bare Co(0001) slab, surface Co atom (bonded to 9 Co, and to 2 C of the adsorbate; 0.1 Å above the adsorbate-free surface's top heavy atom; one of 3 alike) beside intact adsorbed thiophene, adsorption density 1.19 nm⁻²
functional: r²SCAN ΔSCF on r²SCAN+rVV10 geometries
remark: its lab check passed, but had no case like this; at best metastable, as a reacted form is lower; about the mean of a spin-split line
Co 2p3/2 core-level shift with respect to the substrate line: -0.10 eV
Co 2p3/2 BE shift from the substrate line (initial-state part only): -0.26 eV
screening component of the substrate-referenced cobalt 2p3/2 binding-energy shift: 0.16 eV